{"formula": "NbO2F", "sg": "Imma", "xc": "r2SCAN shifted to the HSE06 gap", "static index of refraction (electronic only)": 2.03, "electronic part of the relative permittivity (εel)": 4.13, "refractive index at 589 nm": 2.12, "Δn (long-wavelength limit)": 0.323, "Δn(589 nm)": 0.376, "Abbe number (νd)": 16}
{"formula": "C24H22Cl2CoN6O2", "sg": "No. 2", "xc": "r2SCAN+rVV10 shifted to the HSE06 gap", "static index of refraction (electronic only)": 1.71, "electronic part of the relative permittivity (εel)": 2.92, "refractive index at 589 nm": 1.74, "Δn (long-wavelength limit)": 0.169, "Δn(589 nm)": 0.181, "Abbe number (νd)": 36}
{"formula": "Rb2Pb3Br8 (rubidium lead bromide)", "sg": "No. 12", "xc": "r2SCAN+rVV10 shifted to the HSE06 gap", "static index of refraction (electronic only)": 1.91, "electronic part of the relative permittivity (εel)": 3.66, "refractive index at 589 nm": 1.98, "Δn (long-wavelength limit)": 0.019, "Δn(589 nm)": 0.024, "Abbe number (νd)": 18}
{"formula": "K4Li2TiGe4O13", "sg": "No. 104", "xc": "r2SCAN shifted to the HSE06 gap", "static index of refraction (electronic only)": 1.68, "electronic part of the relative permittivity (εel)": 2.82, "refractive index at 589 nm": 1.70, "Δn (long-wavelength limit)": 0.010, "Δn(589 nm)": 0.010, "Abbe number (νd)": 44}